Calculated properties

AM05 run on MgAgAs-type TiPtGe, (001) biaxial strain, ε = +0.8% finished: energy relative to the unstrained cell = 1.268 meV/atom, mean in-plane stress, positive in tension = 1.498 GPa
MACE-MPA-0 (machine-learned potential) run on ordered AlP0.5Sb0.5 (space group #115), (110) biaxial strain, ε = +1% finished: energy relative to the unstrained cell = 1.513 meV/atom, mean in-plane stress, positive in tension = 0.966 GPa
LDA run on NaAg3ZrSe4 (space group #215), (111) biaxial strain, ε = +1% finished: energy relative to the unstrained cell = 0.536 meV/atom, mean in-plane stress, positive in tension = 0.395 GPa
r²SCAN run on CaCrMnP2 (space group #119), (100) biaxial strain, ε = +3% (remark: doubtful) finished: energy relative to the unstrained cell = 12.62 meV/atom, mean in-plane stress, positive in tension = 4.016 GPa
MACE-MPA-0 (machine-learned potential) run on ordered Sn0.6Ge0.2Si0.2 (space group #160), +5.4% shear, axes [1-100] and [0001] finished: energy relative to the unstrained cell = 3.192 meV/atom, shear stress = 0.631 GPa
PET-MAD-S 1.6 (machine-learned potential) run on α-tungsten diphosphide, under uniaxial strain of -3% in the [100] direction finished: energy relative to the unstrained cell = 12.43 meV/atom, uniaxial stress, positive in tension = -9.279 GPa
GGA-PBEsol run on GaAlN2 (space group Pmmn), +3% shear strain between [010] and [001] finished: energy relative to the unstrained cell = 6.367 meV/atom, shear stress = 7.679 GPa
GGA-PBEsol run on GaScIn2N4 (space group Cm), -1% biaxial strain in the (100) plane finished: energy relative to the unstrained cell = 3.091 meV/atom, mean in-plane stress, positive in tension = -4.391 GPa
PET-OMAD-S (machine-learned potential) run on AlB2N3 (space group #115), (001) in-plane biaxial strain of +1.5%, no out-of-plane cell relaxation finished: energy relative to the unstrained cell = 6.901 meV/atom, mean in-plane stress, positive in tension = 9.904 GPa
spline MEAM (force field) run on omega-titanium, under uniaxial strain of +1.2% in the [1-100] direction finished: energy relative to the unstrained cell = 0.914 meV/atom, uniaxial stress, positive in tension = 1.393 GPa
MACE-MPA-0 (machine-learned potential) run on AgSc2AsSe2 (space group #119), +3% strain along [100], no Poisson relaxation finished: energy relative to the unstrained cell = 5.134 meV/atom, uniaxial stress, positive in tension = 1.891 GPa
PET-OMat-S (machine-learned potential) run on PtTe5 (space group P2/m), +1.12% shear strain between [010] and [100] finished: energy relative to the unstrained cell = 0.307 meV/atom, shear stress = 0.314 GPa
LDA run on MgPb2Se3 (space group #164), (0001) biaxial strain, ε = -1.2% finished: energy relative to the unstrained cell = 2.137 meV/atom, mean in-plane stress, positive in tension = -1.163 GPa
r²SCAN run on Sc2AlN3 (space group #71), under uniaxial strain of +3.6% in the [010] direction finished: energy relative to the unstrained cell = 11.07 meV/atom, uniaxial stress, positive in tension = 9.093 GPa
CHGNet 0.3.0 (machine-learned potential) run on A15 V3Pt (space group Pm-3n), +1.5% uniaxial strain along [110] finished: energy relative to the unstrained cell = 0.064 meV/atom, uniaxial stress, positive in tension = 0.012 GPa
SevenNet-0 (machine-learned potential) run on MgAl2GeN4 (space group #121), (100) biaxial strain, ε = +1.5% finished: energy relative to the unstrained cell = 3.397 meV/atom, mean in-plane stress, positive in tension = 3.170 GPa
PET-OMat-S (machine-learned potential) run on Cu2InGaS4 (space group #82), +1.8% shear, axes [001] and [110] finished: energy relative to the unstrained cell = 0.788 meV/atom, shear stress = 0.718 GPa
MEAM (force field) run on Si3C2 (space group #8), (001) in-plane biaxial strain of +1.6%, no out-of-plane cell relaxation (remark: doubtful: it relaxed to a cell whose proportions differ from the given one's by over 8%) finished: energy relative to the unstrained cell = 6.064 meV/atom, mean in-plane stress, positive in tension = 5.016 GPa
BLYP run on HfSiC2 (space group #26), (001) in-plane biaxial strain of -3.6%, no out-of-plane cell relaxation finished: energy relative to the unstrained cell = 46.10 meV/atom, mean in-plane stress, positive in tension = -16.50 GPa
r²SCAN run on Ga4AlAs3Sb2 (space group R3m), +1.2% biaxial strain in the (10-10) plane finished: energy relative to the unstrained cell = 2.899 meV/atom, mean in-plane stress, positive in tension = 1.531 GPa
MACE-MPA-0 (machine-learned potential) run on WMoSiGe3 (space group #8), under uniaxial strain of +0.5% in the [100] direction finished: energy relative to the unstrained cell = 0.376 meV/atom, uniaxial stress, positive in tension = 1.605 GPa
SevenNet-0 (machine-learned potential) run on BaSr3Zn2 (space group P4mm), +2% uniaxial strain along [001], other dimensions held finished: energy relative to the unstrained cell = 1.457 meV/atom, uniaxial stress, positive in tension = 0.642 GPa
r²SCAN-L run on ordered Sc0.6Al0.4N (space group #166), (0001) biaxial strain, ε = +2% finished: energy relative to the unstrained cell = 12.52 meV/atom, mean in-plane stress, positive in tension = 10.27 GPa
LDA run on BaSiF6 (barium hexafluorosilicate) (space group #166), under uniaxial strain of +1% in the [0001] direction finished: energy relative to the unstrained cell = 0.541 meV/atom, uniaxial stress, positive in tension = 1.457 GPa